crystal, system, functional, remark, thermodynamically stable charge state for all Fermi levels in the gap of amorphous In3GaZn2O8 [e]
O vacancy with added H near the amorphous Al2O3/amorphous In3GaZn2O8 interface, 1.3 Å into the amorphous Al2O3 from interface 1, HISS, one site in one model; shallow levels aren't counted; the passivant doesn't stay bonded at the defect; includes a wider rearrangement of the stack; its depth differs with its charge, 3